Computed values

At the r2SCAN on HSE06 geometries level, Ge on Zr's site next to Ge on Zr's site in monoclinic ZrO2 [P21/c] (charge -1, spin 1/2, about C1 symmetry, nucleus: Zr with 7 O at 2.05 to 2.27 Å, 3.64 Å from the atom with the most spin) (remark: this charge is never the stable one; the isotropic part is numerically unsure by about 3 MHz; the isotropic part lacks core polarization; in a test radical the isotropic part was over 25% off the all-electron value) shows an isotropic component of the ⁹¹Zr hyperfine tensor of -5.42 MHz. According to DFT-HSE06, a Ta atom occupying a Hf lattice site next to an O vacancy in ordered Hf0.5Zr0.5O2 [Pc] (polar orthorhombic phase, Hf and Zr in alternate (001) planes, charge 0, spin 1/2, on the O site with 2 Hf and 2 Zr at a mean 2.19 Å, about C1 symmetry, nucleus: Zr with 6 O at 2.07 to 2.21 Å, 3.32 Å from the atom with the most spin) (remark: hardly checked against measurements for such a metal; the isotropic part is numerically unsure by about 3 MHz; the isotropic part lacks core polarization) has an isotropic component of the ⁹¹Zr hyperfine tensor of 12.2 MHz.